Calculated properties

DFT-HSE06 gives a 2D form of monoclinic MnPt2Se6 (C2/m) (2 layers) an ionization potential of 5.5 eV.
r2SCAN0 gives the point defect Nb_Mo in trigonal CsMo2O8V (P-3) (1 in 6) (remark: doubtful: the result may have an error that comes from the set-up or the analysis) a largest local spin magnetic moment μ_spin of 1.344 μB.
DFT-PBEsol gives Ta3Mn3Co3AlGa2 (Imm2) a bulk modulus of 232 GPa.
DFT-r2SCAN predicts that the point defect W_Sc in NiAs-type scandium monotelluride (P63/mmc) (5.56% W) has a mean density of states in a window of roughly ±0.4 eV centred on E_F of 0.759 states/eV per atom.
rMS-RPBEl gives a neutral O vacancy (site 2 of 5) in Mg2AsPO7 (Cm) (55-atom cell, from the pure elements) (remark: doubtful: it includes the strain energy of another functional's geometry) an energy of formation of 2.1 eV.
DFT-r2SCAN predicts that a (001)-oriented rock-salt americium monophosphide surface (14.0 Å film) has a γ_surf of 0.8 J/m².
AM05 gives the (100) surface of Na2BaSiSe4 (I-42m) (3.7 Å film) (remark: doubtful: it includes the strain energy of another functional's geometry) a γ_surf of 0.4 J/m².
DFT (LDA) predicts that rhombohedral Mn3GaN (manganese gallium nitride) (R-3m) has a mean density of states in a window of roughly ±0.4 eV centred on E_F of 0.786 states/eV per atom, a spin polarization P close to the Fermi level of -15.05 % and a largest local spin magnetic moment μ_spin of 1.108 μB. As measured, Mn3GaN (cubic, Pm-3m) has an ordered moment of 2.34 μB (for Mn, 4.2 K).
EAM (force field) predicts that orthorhombic Ag5Pt3Ta (Imm2) has a cell volume per atom of 16 Å^3/atom.
r2SCAN+D3(BJ) gives a 2D form of monoclinic S4Se2TaW2 (Cm) (2 layers) (remark: doubtful) a work function φ of 5.5 eV.
DFT-PBEsol predicts that triclinic Al5Co2RhRu2 (P1) has a mean density of states in a window of roughly ±0.4 eV centred on E_F of 0.516 states/eV per atom.
DFT-HSE06 gives a (010) surface slab of Se3Sn2Sr (about 11 Å thick (on the ordered crystal's own axes)) a theoretical direct band gap of 1.370 eV.
PBEsol+SOC predicts that a (110)-oriented tetragonal Hf2IrMn surface (P4/mmm) (4.5 Å film) has a work function φ of 4.0 eV.
HSE06+D3 predicts that In2Al4Te5Se (Cm) has a mass density of 4.517 g/cm³, an avg. NN distance r_NN of 2.619 Å, a unit-cell edge length a of 18.18 Å, a b-axis length of 4.107 Å, a c of 10.79 Å and a ∠(a, c) of the conventional cell of 105.7 deg.
sX-LDA predicts that the (010) surface of GaAl2B2N5 (Imm2) (7.1 Å film) has an electron affinity χ of 2.4 eV.
DFT-r2SCAN predicts that a (001)-oriented orthorhombic AsTaTe surface (Immm) (12.9 Å film) has a work function φ of 4.9 eV.
optB88-vdW gives the point defect In_Si (site 1 of 2) in delta′-strontium metasilicate (P21/c) (1 in 8) a net spin magnetic moment per cell of 1.008 μB and a largest local spin magnetic moment μ_spin of 0.515 μB.
DFT-r2SCAN gives the point defect Ta_Nb in cubic MoNb6Ru (Pm-3) (1 in 24) a mean density of states in a window of roughly ±0.4 eV centred on E_F of 0.940 states/eV per atom.
DFT-r2SCAN predicts that the neutral point defect Pt_Ag (next to 6 Ag and 6 Pt) in tetragonal Ag5Pt4 (I4/mmm) (27-atom cell, Ag-rich) has an energy of formation of 0.1 eV.
DFT-r2SCAN gives triclinic Al2Au3GaTi3Zn3 (P-1) a cell volume per atom of 16 Å^3/atom.
TASK gives the point defect Ta_Hf in a sheet of BrHHfS (1 in 9) a theoretical max. energy gap near E_F of 2.158 eV and a theoretical energy separation between the highest filled and lowest empty states of 0.000 eV.
vdW-DF-cx gives orthorhombic BiInPd4Sb2 (Imm2) a mean density of states in a window of roughly ±0.4 eV centred on E_F of 0.467 states/eV per atom.
MACE-MPA-0 (machine-learned potential) gives the point defect Ta_Pd in L12 Cu3Pd (1 in 8) a substitutional energy of 1.3 eV.
DFT-r2SCAN gives the neutral point defect Sb_Sc in monoclinic K2SbScTe4 (P2/m) (32-atom cell, from the pure elements) an energy of formation of 3.5 eV.